DFT results

(0001) face of wurtzite-structure ZnO after hydroxylation, carrying 5.6 OH bridges per nm², surface Zn atom (bonded to 3 O, and to N of the adsorbate; 1.3 Å below the adsorbate-free surface's top heavy atom) beside intact adsorbed HNMe2, coverage 0.92 per nm² by r2SCAN ΔSCF on r2SCAN+rVV10 geometries (remark: the slab has an unscreened polarization field; a bond of the surface opens) → Zn 2p3/2 XPS shift due to final-state effects, measured from the substrate's own peak 0.03 eV